Computed values

[DFT (PBEsol)] baddeleyite-type HfO2, point defect B_Hf, net charge +3, off-centre B in the optimised geometry, akin to an interstitial with an adjacent vacancy: on-site force constant of B along the softest direction = 11.2 eV/Å², on-site force constant of B along the intermediate principal axis = 32.5 eV/Å², B self-force constant along the stiffest principal axis = 44.3 eV/Å²